DFT results

Task: estimate the PBE+U result for the barium copper vanadium oxide Ba3CuVO6 (space group C2/c, no. 15).
Answer: largest local spin magnetic moment μ_spin 1.000 Bohr magnetons

Q: What does PBE+U give for the cesium thallium vanadium fluoride CsTl2VF6 (space group R-3, no. 148)?
A: The largest local spin magnetic moment μ_spin is 1.890 Bohr magnetons.

Q: What does r2SCAN+rVV10 give for LiNiP2O7 (space group C2, no. 5) ((100) plane strained biaxially by +1.6%)?
A: The largest local spin magnetic moment μ_spin is 1.036 Bohr magnetons.

Task: estimate the LDA+U result for MnZrO2Br2 (space group Pmm2).
Answer: largest local spin magnetic moment μ_spin 4.184 Bohr magnetons

Experimentally, PrO2 (Fm-3m) at ambient pressure has an ordered moment of 0.6 μB (for Pr, low temperature, approximate value).
Q: What does HSE03 give for cubic PrO2 (under 4 GPa)?
A: The largest local spin magnetic moment μ_spin is 1.255 Bohr magnetons.

Q: What does HSE06 give for VNBr (space group Cmmm, no. 65) (under 6 GPa)?
A: The largest local spin magnetic moment μ_spin is 1.209 Bohr magnetons.

Q: What does HSE06 give for the silver chromium telluride AgCrTe2 (space group R3m, no. 160) ((0001) plane strained biaxially by +3%)?
A: The largest local spin magnetic moment μ_spin is 3.404 Bohr magnetons.

Task: estimate the r2SCAN result for SrCo2Ge2O8 (space group P1, no. 1).
Answer: largest local spin magnetic moment μ_spin 3.000 Bohr magnetons